Computed values

When the (101) surface plane of tetragonal Al4InIr5 in P4/mmm, no. 123 (8.8 Å slab) is calculated with DFT-HSE06 (remark: doubtful: it includes the strain energy of another functional's geometry), the surface formation energy is 2.73 J/m^2.

When a Te-for-Cl substitution (site 3 of 6) in triclinic iron trichloride in P1, no. 1 (1 in every 24 substituted) is calculated with r2SCAN+D3(BJ), the total spin moment per cell is 1 μB and the maximum spin magnetic moment on a single atom is 3.807 μB.